Simulation summary

[GGA-PBEsol] FrCsAt2 in P4/mmm, -0.8% biaxial strain in the (001) plane: strain energy = 0.498 meV per atom, mean in-plane stress σ_∥ (positive = tensile) = -0.201 GPa
[HSE] BaCuAl2 in R-3m, no. 166: electronic density of states near the Fermi level (within about 0.2 eV) = 0.615 states/eV per atom, average Fermi velocity = 5.062 10⁵ m/s
[r²SCAN] Cs2ZrBr5Cl in Cm, no. 8: mean nearest-neighbor distance d_NN(Cl) = 2.460 Å, mean nearest-neighbor distance d_NN(Br) = 2.642 Å
[r2SCAN+D3(BJ)] BaSb in P-6m2, no. 187: volume per atom = 42.9 Å3/atom
[PET-MAD-S 1.6 (machine-learned potential)] Zr3C2 in P-3m1, -1.5% biaxial strain in the (11-20) plane: minimum optical phonon frequency ω_min at the Γ point (imaginary modes negative) = 121.6 cm^-1
[r2SCAN+D3(BJ)-ATM] BaSrO4 in Pmmm, no. 47, SL with (m, n) = (1, 1) (remark: doubtful): electron effective mass = 0.73 m0
[WC] MgNi2Cu3 in P6/mmm: electronic density of states near the Fermi level (within about 0.2 eV) = 0.530 states/eV per atom
[r²SCAN] Zr4TiAg in P4/mmm: enthalpy of formation = 0.00 eV/atom
[PET-MAD-S 1.6 (machine-learned potential)] TaTiWSi6 in Fmm2, no. 42: Hill shear modulus = 132.5 GPa, E_Hill = 311.3 GPa, VRH Poisson's ratio = 0.174, longitudinal sound velocity v_l (polycrystalline) = 6.587 km s⁻¹, polycrystalline transverse sound velocity = 4.136 km s⁻¹, elastic Debye temperature θ_D = 564.7 K
[HSE] Sr2Au2MgO2Se2 in I4/mmm, no. 139: computed smallest direct gap = 1.016 eV
[PET-OMat-S (machine-learned potential)] CrB-type ZrAl (remark: without LO-TO splitting): maximum zone-center phonon frequency (no LO-TO splitting) = 374 cm^-1
[r²SCAN] CaPb4Se3S2 in Cm, no. 8 (remark: doubtful): electron effective mass = 0.25 m0